Computed values

Q: What does r2SCANh give for ilmenite-type ZnTiO3?
A: The magnetic moment is 0.0 μB per atom.

Task: estimate the r2SCAN+D4 result for TiTaTe4 (P2/m).
Answer: magnetic moment 0.0 μB per atom

Q: What does r²SCAN give for Ag2MgGeTe4 (I-4)?
A: The magnetic moment is 0.0 μB per atom.

Task: estimate the r2SCAN+rVV10 result for Bi3Te2S2 (C2/m).
Answer: magnetic moment 0.0 μB per atom

Q: What does r²SCAN give for Sc5PS4 (I4/m)?
A: The magnetic moment is 0.0 μB per atom.

Task: estimate the r²SCAN result for Ta3VMo2Si12 (C222).
Answer: magnetic moment 0.0 μB per atom

Q: What does r2SCAN+rVV10 give for CsTlSn2S3 (C2)?
A: The magnetic moment is 0.0 μB per atom.

Q: What does r²SCAN give for Ni3Zr4S8 (P3m1)?
A: The magnetic moment is 0.0 μB per atom.

Task: estimate the HSE06 result for B12O15N2 (R32).
Answer: magnetic moment 0.0 μB per atom

Q: What does r²SCAN give for Sc5As3Te2 (R-3m)?
A: The magnetic moment is 0.0 μB per atom.

Task: estimate the r2SCAN+rVV10 result for Sn2Ge3Te3SeS (R3m).
Answer: magnetic moment 0.0 μB per atom

Q: What does r2SCAN+U give for Na3Ag4Fe2Cr3O16 (Cm)?
A: The magnetic moment is 0.0 μB per atom.